Simulation summary

PET-OMAD-S (machine-learned potential) predicts that W2GeSiO8 (space group Pmmm) has a lowest optical phonon at the zone centre (negative if imaginary) of -139.5 cm⁻¹.

HSE06@PBE gives ZrGeSiO6 (space group P2) (at 5 GPa) a calculated band gap of 6.54 eV.

HSE06 predicts that Pb2ZrHfO6 (space group Amm2) has a calculated band gap of 3.69 eV.

PBE predicts that GaAlO3 (space group R3) (biaxially strained by +0.75% in the (0001) plane) has a hole mass (harmonic mean over directions) of 2.238 m_e, an energy relative to the unstrained cell of 1.476 meV/atom and a mean in-plane stress, positive in tension of 3.559 GPa.